Simulation summary

Crystal & System & Method & Shortest S-Ir distance [Å] & Bader charge of the S solute [e] & Expansion normal to the boundary, relative to the clean one [Å] \\
\hline
S at the Σ3(111)[1-10] coherent twin boundary in fcc Ir & Ir-site substitution, solute areal density 1.3 nm⁻² & r²SCAN & 2.34 & -0.19 & 0.01 \\